First-principles data

Task: estimate the r2SCAN+rVV10 result for Bi4GeSe7 (P-3m1).
Answer: pressure derivative of the highest mode frequency 3.0 cm-1/GPa, mode gamma of the highest-energy phonon 0.54, minimum Grüneisen coefficient of vibrational modes with wavenumbers of at least 50 cm-1 0.2 and K 33 GPa

Task: estimate the r²SCAN result for Hf3GeO8 (I-42m).
Answer: pressure derivative of the highest mode frequency 3.2 cm-1/GPa, mode gamma of the highest-energy phonon 0.94, minimum Grüneisen coefficient of vibrational modes with wavenumbers of at least 50 cm-1 -0.33 and K 227 GPa

Task: estimate the r²SCAN result for La2O5Se2Zr2 (I4/mmm).
Answer: pressure derivative of the highest mode frequency 8.1 cm-1/GPa, mode gamma of the highest-energy phonon 1.07, minimum Grüneisen coefficient of vibrational modes with wavenumbers of at least 50 cm-1 -1.93 and K 109 GPa

Q: What does r²SCAN give for distorted perovskite calcium hafnium sulfide?
A: The pressure derivative of the highest mode frequency is 4.9 cm-1/GPa, the mode gamma of the highest-energy phonon is 0.91, the minimum Grüneisen coefficient of vibrational modes with wavenumbers of at least 50 cm-1 is 0.4 and the K is 77 GPa.

Task: estimate the r²SCAN result for kotulskite (palladium monotelluride).
Answer: pressure derivative of the highest mode frequency 4.3 cm-1/GPa, mode gamma of the highest-energy phonon 2.70, minimum Grüneisen coefficient of vibrational modes with wavenumbers of at least 50 cm-1 2.4 and K 105 GPa

Q: What does r2SCAN+U give for ferric titanate (C2/c)?
A: The pressure derivative of the highest mode frequency is 4.9 cm-1/GPa, the mode gamma of the highest-energy phonon is 1.33, the minimum Grüneisen coefficient of vibrational modes with wavenumbers of at least 50 cm-1 is 0.22 and the K is 204 GPa.

Task: estimate the r²SCAN result for PdAl (P213).
Answer: pressure derivative of the highest mode frequency 3.8 cm-1/GPa, mode gamma of the highest-energy phonon 1.87, minimum Grüneisen coefficient of vibrational modes with wavenumbers of at least 50 cm-1 1.4 and K 166 GPa

Q: What does r²SCAN give for HfO7RuSr3 (I4mm)?
A: The pressure derivative of the highest mode frequency is 7.0 cm-1/GPa, the mode gamma of the highest-energy phonon is 1.46, the minimum Grüneisen coefficient of vibrational modes with wavenumbers of at least 50 cm-1 is -1.8 and the K is 150 GPa.

Task: estimate the r²SCAN result for A15 Zr3Sn (Pm-3n).
Answer: pressure derivative of the highest mode frequency 0.9 cm-1/GPa, mode gamma of the highest-energy phonon 0.41, minimum Grüneisen coefficient of vibrational modes with wavenumbers of at least 50 cm-1 0.41 and K 105 GPa

Q: What does r²SCAN give for Sr3CaO4 (Cmmm)?
A: The pressure derivative of the highest mode frequency is 5.4 cm-1/GPa, the mode gamma of the highest-energy phonon is 1.15, the minimum Grüneisen coefficient of vibrational modes with wavenumbers of at least 50 cm-1 is 0.6 and the K is 98 GPa.

Q: What does r²SCAN give for lanthanum oxyorthosilicate (P2_1/c)?
A: The pressure derivative of the highest mode frequency is 2.4 cm-1/GPa, the mode gamma of the highest-energy phonon is 0.21 and the K is 88 GPa.

Task: estimate the r2SCAN+rVV10 result for chalcopyrite cadmium germanium arsenide (I-42d).
Answer: pressure derivative of the highest mode frequency 5.9 cm-1/GPa, mode gamma of the highest-energy phonon 1.42, minimum Grüneisen coefficient of vibrational modes with wavenumbers of at least 50 cm-1 -0.1 and K 64 GPa
Measurements on CdGeAs2 (I-42d) find a bulk modulus of 69.7 GPa.